First-principles data

| Compound | Symmetry | Case | Method | Remark | Result |
|---|---|---|---|---|---|
| Rh(CH2CHCH2)2(CH2CHCH)/Rh(100) | - | - | rev-vdW-DF2 | this method missed its lab check; a bond is so stretched that an adsorbate may be little more than its pieces; some starts fell apart, so it may be short-lived | energy of formation from Rh(s), CH4(g) and H2(g) 6.26 eV |
| magnesium metal | P63/mmc, hexagonal | cleavage along the (10-11) plane, bulk interplanar distance at the cut d = 2.02 Å | r2SCAN | - | traction at a rigid opening displacement of 1.05 Å 7.63 GPa; traction at a rigid opening displacement of 1.4 Å 5.77 GPa; traction at a rigid opening displacement of 1.9 Å 3.40 GPa; traction at a rigid opening displacement of 2.6 Å 1.52 GPa; traction at a rigid opening displacement of 3.6 Å 0.50 GPa |
| gas-phase oxidative addition of CH3CH2I to Ru(CH2CHCH2)2 to form Ru(CH2CHCH2)2(C2H5)I | - | - | ωB97M-V//ωB97X-D3(BJ) | - | κ_Eck at 100 °C for the highest-lying TS 1; κ_Eck at 200 °C for the highest-lying TS 1; κ_Eck at 300 °C for the highest-lying TS 1; κ_Eck at 400 °C for the highest-lying TS 1 |
| 4H-SiC | P63mc | interstitial Mo, 4H polytype, charge +1, spin 1/2, about C3v symmetry, nucleus: Si with 4 C at 1.88 to 1.89 Å, 3.67 Å from the atom with the most spin, mean of 3 alike | HSE06 | - | Voronoi spin population of the atom 0.005 electrons; local s-channel spin population (PAW-sphere projection) 0.001 electrons; PAW-sphere p spin population of the atom 0.003 electrons |
| bare Cu(100) surface | - | ordered monolayer of the thiol C11H22S (R-SH → RS* + ½ H2, R = undec-10-enyl), areal density 4.51 nm⁻², 2-molecule supercell | rev-vdW-DF2 | this kind of calculation missed its lab check; without the metal adatoms that real thiolates bind; such changes were mostly too negative | work-function modification Δϕ due to the coating -1.56 eV |
| conversion of adsorbed Ru(acac)3 into adsorbed Ru(CH3C(O)CHC(CH2)O)(acac)2 plus adsorbed H on Ru(0001) covered beforehand with 5.7 NH per nm² | - | 1.59 nm² cell, acac: acetylacetonate | RPBE//rev-vdW-DF2 | any barrier to entering the layer is left out | ETS − E(gas-phase reactant) 2.72 eV |
| reaction Ru(acac)2(CO)2* → Ru(CH3C(O)CC(CH3)O)(acac)(CO)2* + H* on Al-terminated RuAl(100) precovered with 2.5 CH3 per nm² | - | 1.61 nm² cell, acac: acetylacetonate | harmonic transition-state theory on r²SCAN+rVV10//rev-vdW-DF2 | the same calculation in rev-vdW-DF2 missed its lab check on clean surfaces' barriers; the barrier may be far too high, as the path may not begin at the reactant's lowest pose; any barrier to entering the layer is left out; may be too fast, as any rise to the separated fragments isn't counted | log10(sr) at 300 °C, with sr the reactive sticking coefficient without blocking by the layer 0.0 |
| gaseous Cu(allyl)2 | - | name: bis(allyl)copper | binary-encounter-Bethe (BEB) theory on G0W0 levels//ωB97X-D3(BJ) | not checked against measurements | electron-impact total ionization cross section (TICS) at 8 eV 0.308 Å²; electron-impact total ionization cross section (TICS) at 10 eV 1.01 Å²; electron-impact total ionization cross section (TICS) at 12 eV 1.94 Å²; electron-impact total ionization cross section (TICS) at 15 eV 3.93 Å²; electron-impact total ionization cross section (TICS) at 20 eV 7.90 Å²; electron-impact total ionization cross section (TICS) at 30 eV 13.8 Å² |
| unpassivated diamond (100) 2×1 with symmetric dimers | - | O atom (bonded to C, and to C of the surface) of intact adsorbed acetic acid, surface coverage 0.99 nm⁻² | HSE06 ΔSCF on r²SCAN+rVV10 geometries | not checked against measurements; a lower magnetic state wasn't used; at best metastable, as a reacted form is lower | O 1s binding energy shift relative to O bonded to C in gas-phase AcOH -0.97 eV |
| gas-phase protolysis PtH(MeCp)(CH3)2 + H2 → PtH2(MeCp)(CH3) + CH4 | - | - | transition-state theory with Eckart tunneling on PW6B95-D3(BJ)//ωB97X-D3(BJ) | the same calculation in ωB97M-V missed its lab check on rates; part of the path wasn't followed, so the barrier may be higher | log10(k∞/cm³ molecule⁻¹ s⁻¹) at 100 °C -38.5; log10(k∞/cm³ molecule⁻¹ s⁻¹) at 200 °C -32.9; log10(k∞/cm³ molecule⁻¹ s⁻¹) at 300 °C -29.2; log10(k∞/cm³ molecule⁻¹ s⁻¹) at 400 °C -26.6 |
| solid Cr(C13H15)2 (C13H15 has SMILES CC(C)(C)[c-]1ccc2ccccc21) | - | P21/c phase, molecular solid, 2 formula units in each primitive cell | rev-vdW-DF2 | this method missed its lab check on differences between like compounds | ZPE(gas) − ZPE(crystal) -2.7 kJ mol⁻¹ |
| Ge4SeS3 | P-1 | Mo on Ge's site, an ordered alloy, on the 2i site with 3 S neighbours at a mean 2.44 Å | DD-RSH-CAM | - | r_min(Mo–S), charge state q = +1 2.42 Å; magnitude of the Mo displacement from its lattice site for defect charge +1 0.76 Å; r_min(Mo–S), charge state q = 0 2.44 Å; magnitude of the Mo displacement from its lattice site for defect charge 0 0.83 Å; r_min(Mo–S), charge state q = -1 2.44 Å; magnitude of the Mo displacement from its lattice site for defect charge -1 0.89 Å |
| hafnium dioxide | Pca21, orthorhombic | N–N complex (N_O–N_O), charge state +1, 3-fold coordinated O site, C1 symmetry | RPBE at r²SCAN's lattice | - | bond length r(N–N) in the defect center 1.387 Å |
| hydroxylated rutile SnO2(110) with 4.7 terminal and 4.7 bridging OH per nm² | - | C atom (in C2H5O; bonded to 3 H and C) of the adsorbed product of the step OH* + EtOH → OEt* + H2O, surface coverage 0.78 nm⁻² | HSE06 ΔSCF on r²SCAN+rVV10 geometries | not checked against measurements; the product may have lower forms | C 1s XPS binding-energy shift relative to C bonded to 3 H and C in ethanol vapor -0.91 eV |
| titanium monosilicide | Pnma, orthorhombic | sulfur trapped by the silicon vacancy, S adjacent to 7 Ti and 2 Si | r2SCAN | - | S Bader charge -1.50 e; S Bader volume 18.6 Å³ |
| single Y adatom on clean InP(110) | - | - | r²SCAN+rVV10 | a lower site may have been missed | shortest adatom–P bond length at the saddle point of the hop with the lowest activation energy 2.60 Å; height h at the TS of the most favorable hop, above the top atom of the clean surface 0.07 Å; q_Bader at the saddle point of the easiest hop 1.78 e; adatom spin moment magnitude (Hirshfeld) at the lowest-barrier hopping saddle point 0.05 μ_B |